Calculated properties

With r2SCAN meta-GGA, we obtain for Th₃Fe₄Ge₄ (space group I4/mmm, No. 139) a heat of formation of -0.41 eV atom⁻¹.